First-principles data

reaction Al(N(CH3)2)I* → AlI* + N(CH3)2* on Al/Cu-terminated θ-CuAl2(101) / rev-vdW-DF2 / length of the breaking Al-N bond in the transition state 2.95 Å / ν‡ (magnitude of the imaginary frequency, fixed slab) 34 cm^-1 / transition-state net Bader charge of the adsorbate -0.51 e / zero-point energy correction to the forward activation energy -0.04 eV
Al–ligand bond scission in Al(N(CH3)2)3* giving Al(N(CH3)2)2* + N(CH3)2* on the Al/Ru termination of RuAl(110) / rev-vdW-DF2 / length of the breaking Al-N bond in the transition state 2.25 Å / ν‡ (magnitude of the imaginary frequency, fixed slab) 71 cm^-1 / transition-state net Bader charge of the adsorbate 0.02 e / zero-point energy correction to the forward activation energy 0.00 eV